Simulation summary

Pt2Si in I4/mmm
functional: HISS
density of states N(E) averaged over approximately EF ± 0.2 eV: 0.194 states/eV per atom
mean magnitude of the group velocity on the Fermi surface: 13.12 10⁵ m/s

Fe2NiGa inverse Heusler alloy, with the lattice vectors of Fe2NiSi
functional: GGA-PBEsol
density of states N(E) averaged over approximately EF ± 0.2 eV: 0.618 states/eV per atom
mean magnitude of the group velocity on the Fermi surface: 3.339 10⁵ m/s
spin polarization around the Fermi energy: -21.29 %
maximum spin magnetic moment on a single atom: 2.562 Bohr magnetons

Si5C in P3m1, -0.8% biaxial strain in the (0001) plane
functional: LDA
density of states N(E) averaged over approximately EF ± 0.2 eV: 0.150 states/eV per atom
energy difference ΔE with respect to the unstrained lattice: 1.352 meV atom⁻¹
average of the two in-plane principal stresses (tension taken as positive): -1.476 GPa

Sc2SnSe in R-3m, on the lattice of Sc2GeSe
functional: HSE12
density of states N(E) averaged over approximately EF ± 0.2 eV: 0.224 states/eV per atom
mean magnitude of the group velocity on the Fermi surface: 6.474 10⁵ m/s

Pt4NbW3 in I4/mmm
functional: optPBE-vdW
remark: doubtful
density of states N(E) averaged over approximately EF ± 0.2 eV: 0.740 states/eV per atom

SrMgTiPt2 in I-4m2
functional: LDA+SOC
density of states N(E) averaged over approximately EF ± 0.2 eV: 0.870 states/eV per atom

SiSTe in R-3m
functional: vdW-DF-cx
density of states N(E) averaged over approximately EF ± 0.2 eV: 0.330 states/eV per atom

La2NiGaC in P4/mmm
functional: LDA
density of states N(E) averaged over approximately EF ± 0.2 eV: 0.922 states/eV per atom